[ωB97X-D3(BJ)] gaseous BMe, name: methylboron: interatomic distance d(B-C) = 1.538 Å
[optB88-vdW//rev-vdW-DF2] Al(CH3)2Cl adsorbed on Al-terminated γ-TiAl(110) precovered with 8.8 Cl per nm², in-plane cell area 1.37 nm² (remark: the same calculation in rev-vdW-DF2 missed its lab check on clean surfaces; the surface itself rearranges; the layer rearranges into a lower form than its reference; an adsorbed state may be short-lived; the search may have missed a lower arrangement of the layer; may include a further rebuilding of the surface; the layer is metastable; it binds differently on the clean surface): ΔΔE_ads vs. clean surface (positive = weaker binding) = 0.78 eV
[RPBE//rev-vdW-DF2] splitting of surface-bound SiH2Cl2 into surface-bound SiH2Cl and one chlorine adatom on the silicon/titanium-terminated (131) face of C54 TiSi2 (a-axis shortest, c-axis longest) (remark: not checked against measurements): reaction energy with each species adsorbed separately = -1.25 eV
[r2SCAN] zinc-blende GeSi, pair made of H in an interstitial position and O in an interstitial position, an ordered alloy, charge +1, C1 symmetry, local vibrational mode: the 5th highest of 5 found about its light atoms, in a phonon gap (remark: its lab check passed, but had no case like this; further local modes may be missing): harm. freq. = 263 cm^-1, harmonic vibrational frequency of the deuterated defect (H → D) = 260 cm^-1, ω_harm (¹⁶O→¹⁸O at defect O) = 257 cm^-1
[LAK on r²SCAN geometries] amorphous indium gallium zinc oxide with an atomic ratio of In:Ga:Zn = 3:1:2, Ga atom (bonded to 4 O; 3.70 Å from the defect) at an O vacancy holding one H (charge +1; as H on metal; the missing O was bonded to 3 In and 1 Zn; nearest metals Zn at 1.8 Å, In at 2.1 Å, In at 2.5 Å, In at 2.6 Å and Zn at 3.6 Å) (remark: such values missed their lab check; a learned potential made the glass): ⁷¹Ga quadrupolar coupling constant C_Q = 12.2 MHz
[r²SCAN+rVV10] a shorted capacitor of wurtzite AlN (0001) between W(111) electrodes, 8 cation planes thick, bcc W strained to fit the film, abrupt single-domain model, planes counted from the interface that the polarization points away from (remark: not checked against measurements): out-of-plane polar cation–anion displacement δz in cation plane 1 = 0.58 Å, out-of-plane polar cation–anion displacement δz in cation plane 2 = 0.58 Å, out-of-plane polar cation–anion displacement δz in cation plane 3 = 0.58 Å, out-of-plane polar cation–anion displacement δz in cation plane 4 = 0.58 Å, out-of-plane polar cation–anion displacement δz in cation plane 5 = 0.58 Å, out-of-plane polar cation–anion displacement δz in cation plane 6 = 0.58 Å
[transition-state theory on optB88-vdW//r²SCAN+rVV10] bare W(110), tetrakis(ethylmethylamido)hafnium adsorbed on a full inhibitor layer of 3-hexyne (bound by hexyne → C6H9* + ½ H2; 3.4 per nm²), 1.48 nm² cell (remark: not checked against measurements; with estimated vibrations): log10 of the molecular desorption rate constant in s⁻¹ at 150 °C = 9.1, log10 of the molecular desorption rate constant in s⁻¹ at 250 °C = 11.3, log10 of the molecular desorption rate constant in s⁻¹ at 350 °C = 12.7
[HSE06 ΔSCF on r²SCAN+rVV10 geometries] α-Al2O3 (0001) (hydroxylated, bridging OH: 15.3 nm⁻²), S atom (bonded to O of the surface; accepting 2 H bonds from O) of adsorbed atomic S, adsorbed at an areal density of 0.73/nm² (remark: its lab check passed, but had no case like this; less sure, as electrons probably drifted into a level that the hole pulls down): S 2p3/2 core-electron binding energy (CEBE) from the adsorbate-free substrate's vacuum level on a scale anchored to one measured line = 166.34 eV
[HSE06 on r²SCAN geometries] Si3Ge (P-4m2) with P on 12.5% of the Ge sites (1.5×10²¹ cm⁻³), ordered alloy, periodic array of neutral dopants, at the undoped r2SCAN lattice, no spin-orbit coupling (remark: this method missed its lab check; the sampled k-points may miss some valleys): optical effective mass of the undoped host with the same number of electrons added in a jellium background = 0.438 m_e, unscreened plasma frequency of the undoped host with the same number of electrons in a jellium background = 2.18 eV
[HSE06 on r²SCAN geometries] InGaZnO4 quenched into the amorphous state at 270 K ps⁻¹, O atom (bonded to 3 In and 1 Zn; 3.40 Å from the defect) at interstitial H (charge -1; as H on metal; nearest metals In at 1.8 Å, Zn at 2.0 Å, Zn at 2.5 Å, Ga at 3.2 Å and Zn at 3.2 Å) (remark: such values missed their lab check; a learned potential made the glass; usually not the lowest form at this charge; includes a lasting rearrangement of the glass): ¹⁷O quadrupolar coupling constant C_Q = 3.02 MHz
[DD-r²SCAN] diamond cubic Si [Fd-3m], interstitial Ta, net spin 2 μB at charge +1 and 1 μB at charge 0 (remark: the spin is unsure; such values missed their lab check): vertical luminescence energy for conduction-band electron capture, initial defect charge +1 = 0.48 eV, vertical photoionisation energy for electron release from charge state 0 = 0.64 eV, Eem for hole capture at q = 0 (vertical, if radiative) = 0.51 eV, E_abs for hole photoemission to the valence band from q = +1 (vertical) = 0.67 eV
[r2SCAN] CdTe (cadmium telluride) [No. 216], pure shear stress on the (111) plane in the [1-10] direction: frequency of the softest non-translational phonon mode in a small supercell under 35% shear strain (negative values denote imaginary modes) = 0.59 THz
[PBEsol (partly with r²SCAN force constants) + T-matrix and Boltzmann transport] monoclinic gallium oxide, substitutional Hf on the Ga site, Ga_oct site, charge state +1, n_def = 1 × 10²⁰ cm⁻³, scattering by free carriers not included (remark: the same calculation in r2SCAN missed its lab check on dopants that give free carriers; the defect's scattering is probably a little low; the longest shear waves are probably too slow): avg. phonon-defect relaxation rate 1/τ_def (f = 1 THz) = 0.52 ns⁻¹
[rev-vdW-DF2] sublimation In2(C7H17N2O)2(Me)4(s) → In2(C7H17N2O)2(Me)4(g) (C7H17N2O has SMILES CN(C)CC([O-])CN(C)C), molecular crystal, space group P-1, 1 formula unit per primitive cell, an ordered model of a disordered crystal (remark: this method missed its lab check on differences between like compounds; probably too high, as the crystal has no thermal expansion or disorder; a very soft mode may overstate the entropy and pressure): ΔS_subl (T = 298 K, P = 1 bar) = 237 J/(mol K)
[r2SCAN] zircon-type hafnium silicate, pair made of substitutional F on the O site and a Si antisite on the Hf site, charge -1, C1 symmetry, local vibrational mode: the only one, mainly a stretch of Si-F, in a phonon gap (remark: its lab check passed, but had no case like this): change in harmonic wavenumber when one silicon-28 atom 1.61 Å from the defect's fluorine is replaced by silicon-30 = -9.9 cm^-1
[CCSD(T)//ωB97X-D3(BJ)] the gas-phase ion-pair formation e⁻ + NbFCl3 → NbCl3⁺ + F⁻ + e⁻ (remark: not checked against measurements): thermochemical reaction threshold ΔE(0 K) = 10.21 eV
[r²SCAN+rVV10//rev-vdW-DF2] IrSi(011) (Si termination, axes b < a < c) with a CH3 adlayer, in-plane cell area 1.57 nm² (remark: not checked against measurements; the surface itself rearranges; a forced packing, past saturation): integral adsorption energy per adsorbate at 12.7 nm⁻² (negative if bound) = -1.39 eV
[HSE06 (partly with r²SCAN force constants) + T-matrix and Boltzmann transport] 4H-SiC [P63mc], Zn on C's site, 4H polytype, hexagonal (h) C site, charge -1, 1 unpaired electron, no free-carrier scattering, 1e20 defects/cm³, averaged over directions (remark: the same calculation in r2SCAN missed its lab check on dopants that give free carriers; the defect's scattering is probably a little low; leaves out scattering by the defect's spin or reorientation; rough, as its electronic state depends on the k-points): lattice thermal conductivity κL at 300 K including only the force-constant perturbation of the defect = 116 W/(m K)
[B2GP-PLYP-D3(BJ)//ωB97X-D3(BJ)] gas-phase EI fragmentation pathway BH2(CO) + e⁻ → [BH2]⁺ + CO + 2e⁻ (remark: not checked against measurements): thermochemical reaction threshold ΔE(0 K) = 10.41 eV
[r²SCAN+rVV10 on r²SCAN geometries] Co interstitial in a-HfSiO4, charge state -1, EF at midgap, averaged over the lowest-energy site of each cell (remark: not checked against measurements; a learned potential made the glass): insertion energy relative to bulk Co = 3.58 eV, solution energy relative to an isolated Co atom = -1.32 eV
[PBE0-D3(BJ) on r²SCAN+rVV10 geometries] vitreous ZrSiO4, reaction Zr-O + H2O → Zr-OH + H-O of one molecule with one Zr-O bond, one bond chosen as representative, 2.12 Å long, coordination 7 O at the attacked Zr and 3 Zr at the leaving O, angles to the bond at that O 109° and 132° (remark: barely checked against measurements; a learned potential made the glass; other bonds change too; probably about 0.2 eV too low, to judge by coupled cluster on molecules; the search is unsure in glasses with a metal; the attacked bond doesn't fully break; includes a lasting rearrangement of the glass): transition state energy ETS (referenced to the free gas and pristine glass) = 1.18 eV
[r²SCAN+rVV10] β-ZrF4(100), reaction Zr* + 4 F* + 2 Ga(NMe2)3(g) → Zr vacancy + ZrF2(NMe2)2(g) + 2 GaF(NMe2)2(g) at a top Zr atom (originally bonded to 6 F), 1.54 nm² cell (remark: this method missed its lab check on which materials etch): net reaction energy per atom removed = 4.30 eV
[HSE06] unsaturated bond on a Si atom bonded to three N atoms, close to the interface of Si3N4 on the polar faces of GaN, 1.0 Å into the amorphous Si3N4 from interface 2, the N face, (000-1), of GaN against Si3N4, total charge 0, reaction: Si-H + HF → Si-F + H2 (remark: one path at one site in one model; not checked against measurements): forward activation energy = 2.04 eV, back-reaction barrier, Eb,rev = 1.80 eV, EFS − EIS = 0.24 eV
[r²SCAN-D4//PBE0-D3(BJ)] gas-phase reaction AuCl(C2Me2) → AuCl + butyne, C2Me2: 2-butyne, butyne: 2-butyne (remark: this method missed its lab check): bond dissociation energy at 298 K (as an enthalpy) = 220.5 kJ mol⁻¹